DFT results

[DFT (r2SCAN)] LaYPt in P4/nmm, #129: C_abs/V of a small sphere in water (400–700 nm) = 21 μm²/μm³, C_abs/V of a small sphere in water (700–1350 nm) = 6.2 μm²/μm³
[DFT (r2SCAN)] Ta5VRu4 in P4/mmm (remark: metallic, and in good metals electrons carry most of the heat): K/μ = 2.77, longitudinal sound velocity = 5.09 km s⁻¹, shear sound velocity = 2.51 km s⁻¹, average sound velocity = 2.82 km s⁻¹, θ_D = 335 K, minimum lattice contribution to the thermal conductivity = 0.90 W/m-K